Calculated properties

| formula | space group | method | result |
|---|---|---|---|
| KLaNi4P4 | P4/nmm | r²SCAN | root-mean-square Fermi speed ⟨v_F²⟩^(1/2) 4.07 10⁵ m/s; intraband plasma frequency for a-axis polarisation 4.87 eV; ħω_p,b 4.87 eV; Drude plasma frequency for E ∥ c 0.48 eV; intermediate plasma frequency ω_p normalized to the smallest ω_p 10.0 |
| Cu2In3Ga | P-4m2 | r²SCAN | root-mean-square Fermi speed ⟨v_F²⟩^(1/2) 12.42 10⁵ m/s; intraband plasma frequency for a-axis polarisation 8.10 eV; ħω_p,b 8.10 eV; Drude plasma frequency for E ∥ c 7.84 eV |
| LiAg2Sb | Fm-3m | r²SCAN | root-mean-square Fermi speed ⟨v_F²⟩^(1/2) 8.86 10⁵ m/s; intraband plasma frequency for a-axis polarisation 2.94 eV; ħω_p,b 2.94 eV; Drude plasma frequency for E ∥ c 2.94 eV |
| Sr5Bi3O12 | P-1 | r²SCAN | root-mean-square Fermi speed ⟨v_F²⟩^(1/2) 2.43 10⁵ m/s; intraband plasma frequency for a-axis polarisation 0.99 eV; ħω_p,b 1.79 eV; Drude plasma frequency for E ∥ c 0.32 eV |
| Zn2GaAl | P4/mmm | r²SCAN | root-mean-square Fermi speed ⟨v_F²⟩^(1/2) 16.56 10⁵ m/s; intraband plasma frequency for a-axis polarisation 11.88 eV; ħω_p,b 11.88 eV; Drude plasma frequency for E ∥ c 11.27 eV |
| Pd3Cu12Si4 | I-43d | r²SCAN | root-mean-square Fermi speed ⟨v_F²⟩^(1/2) 3.11 10⁵ m/s; intraband plasma frequency for a-axis polarisation 2.50 eV; ħω_p,b 2.50 eV; Drude plasma frequency for E ∥ c 2.50 eV |
| Cu3Al | I4/mmm | r²SCAN | root-mean-square Fermi speed ⟨v_F²⟩^(1/2) 10.63 10⁵ m/s; intraband plasma frequency for a-axis polarisation 8.91 eV; ħω_p,b 8.91 eV; Drude plasma frequency for E ∥ c 8.28 eV |
| Pt2Au4Ge | I4/mmm | r²SCAN | root-mean-square Fermi speed ⟨v_F²⟩^(1/2) 7.77 10⁵ m/s; intraband plasma frequency for a-axis polarisation 5.86 eV; ħω_p,b 5.86 eV; Drude plasma frequency for E ∥ c 7.12 eV |
| HfW3 | Immm | r²SCAN | root-mean-square Fermi speed ⟨v_F²⟩^(1/2) 5.49 10⁵ m/s; intraband plasma frequency for a-axis polarisation 6.21 eV; ħω_p,b 5.93 eV; Drude plasma frequency for E ∥ c 4.90 eV |
| TaS2 | R3m | r²SCAN | root-mean-square Fermi speed ⟨v_F²⟩^(1/2) 4.64 10⁵ m/s; intraband plasma frequency for a-axis polarisation 4.66 eV; ħω_p,b 4.66 eV; Drude plasma frequency for E ∥ c 0.63 eV; in-plane ⟨ω_p⟩ (r2SCAN) 4.66 eV |
| NdCuSb2 | P4/nmm | r²SCAN | root-mean-square Fermi speed ⟨v_F²⟩^(1/2) 8.41 10⁵ m/s; anisotropy ratio of the plasma frequency (max/min) 3.18 |
| Mg2PbN | R-3m | r²SCAN | root-mean-square Fermi speed ⟨v_F²⟩^(1/2) 8.80 10⁵ m/s; intraband plasma frequency for a-axis polarisation 6.91 eV; ħω_p,b 6.91 eV; Drude plasma frequency for E ∥ c 1.47 eV |
| Mo2I | P-3m1 | r²SCAN | root-mean-square Fermi speed ⟨v_F²⟩^(1/2) 6.30 10⁵ m/s |
| Ta2O3F3 | R-3m | r²SCAN | root-mean-square Fermi speed ⟨v_F²⟩^(1/2) 4.92 10⁵ m/s |
| Y2ZnS | Cmcm | r²SCAN | root-mean-square Fermi speed ⟨v_F²⟩^(1/2) 3.96 10⁵ m/s; intraband plasma frequency for a-axis polarisation 3.47 eV; ħω_p,b 2.42 eV; Drude plasma frequency for E ∥ c 3.77 eV |
| CrB-type ScSi | Cmcm | r²SCAN | root-mean-square Fermi speed ⟨v_F²⟩^(1/2) 4.84 10⁵ m/s; intraband plasma frequency for a-axis polarisation 2.37 eV; ħω_p,b 2.92 eV; Drude plasma frequency for E ∥ c 5.92 eV |
| Sb4AsTe4 | P-3m1 | r²SCAN | root-mean-square Fermi speed ⟨v_F²⟩^(1/2) 7.98 10⁵ m/s; intraband plasma frequency for a-axis polarisation 5.15 eV; ħω_p,b 5.15 eV; Drude plasma frequency for E ∥ c 3.90 eV |
| RhGe2 | Fm-3m | r²SCAN | root-mean-square Fermi speed ⟨v_F²⟩^(1/2) 8.30 10⁵ m/s; intraband plasma frequency for a-axis polarisation 6.33 eV; ħω_p,b 6.33 eV; Drude plasma frequency for E ∥ c 6.33 eV |
| Zr3O2 | R-3c | r²SCAN | root-mean-square Fermi speed ⟨v_F²⟩^(1/2) 3.04 10⁵ m/s; intraband plasma frequency for a-axis polarisation 1.46 eV; ħω_p,b 1.46 eV; Drude plasma frequency for E ∥ c 1.92 eV |
| InTiS2 | P63/mmc | r²SCAN | root-mean-square Fermi speed ⟨v_F²⟩^(1/2) 5.47 10⁵ m/s; intraband plasma frequency for a-axis polarisation 5.07 eV; ħω_p,b 5.07 eV; Drude plasma frequency for E ∥ c 2.26 eV |
| Sn3As2 | R-3m | r²SCAN | root-mean-square Fermi speed ⟨v_F²⟩^(1/2) 9.53 10⁵ m/s; intraband plasma frequency for a-axis polarisation 4.76 eV; ħω_p,b 4.76 eV; Drude plasma frequency for E ∥ c 5.64 eV |
| LiAlB4 | P6/mmm | r²SCAN | root-mean-square Fermi speed ⟨v_F²⟩^(1/2) 8.49 10⁵ m/s |
| BaCaAg4 | P6/mmm | r²SCAN | root-mean-square Fermi speed ⟨v_F²⟩^(1/2) 7.51 10⁵ m/s; intraband plasma frequency for a-axis polarisation 4.64 eV; ħω_p,b 4.64 eV; Drude plasma frequency for E ∥ c 3.05 eV |
| V3Zn2N | P4132 | r²SCAN | root-mean-square Fermi speed ⟨v_F²⟩^(1/2) 1.80 10⁵ m/s; intraband plasma frequency for a-axis polarisation 1.44 eV; ħω_p,b 1.44 eV; Drude plasma frequency for E ∥ c 1.44 eV |
| PbGe2As2 | R-3m | r²SCAN | root-mean-square Fermi speed ⟨v_F²⟩^(1/2) 10.09 10⁵ m/s; intraband plasma frequency for a-axis polarisation 5.07 eV; ħω_p,b 5.07 eV; Drude plasma frequency for E ∥ c 6.38 eV |
| Mg2Os4Si5 | Ibam | r²SCAN | root-mean-square Fermi speed ⟨v_F²⟩^(1/2) 1.43 10⁵ m/s; intraband plasma frequency for a-axis polarisation 0.38 eV; ħω_p,b 0.61 eV; Drude plasma frequency for E ∥ c 0.63 eV |
| Au4Hg3Zn | P4/mmm | r²SCAN | root-mean-square Fermi speed ⟨v_F²⟩^(1/2) 12.46 10⁵ m/s; intraband plasma frequency for a-axis polarisation 7.53 eV; ħω_p,b 7.53 eV; Drude plasma frequency for E ∥ c 7.88 eV |
| Cu2Si | Fm-3m | r²SCAN | root-mean-square Fermi speed ⟨v_F²⟩^(1/2) 11.19 10⁵ m/s |
| Ge3AsO8 | Immm | r²SCAN | root-mean-square Fermi speed ⟨v_F²⟩^(1/2) 3.87 10⁵ m/s; intraband plasma frequency for a-axis polarisation 3.64 eV; ħω_p,b 1.51 eV; Drude plasma frequency for E ∥ c 2.27 eV |
| Ag2Au3In | R32 | r²SCAN | root-mean-square Fermi speed ⟨v_F²⟩^(1/2) 11.54 10⁵ m/s; intraband plasma frequency for a-axis polarisation 7.06 eV; ħω_p,b 7.06 eV; Drude plasma frequency for E ∥ c 8.17 eV |
| Au5CdSi | P4/mmm | r²SCAN | root-mean-square Fermi speed ⟨v_F²⟩^(1/2) 10.96 10⁵ m/s; intraband plasma frequency for a-axis polarisation 7.18 eV; ħω_p,b 7.18 eV; Drude plasma frequency for E ∥ c 7.31 eV |
| Pt2Ag4Ga | I4/mmm | r²SCAN | root-mean-square Fermi speed ⟨v_F²⟩^(1/2) 12.43 10⁵ m/s; intraband plasma frequency for a-axis polarisation 7.32 eV; ħω_p,b 7.32 eV; Drude plasma frequency for E ∥ c 7.64 eV |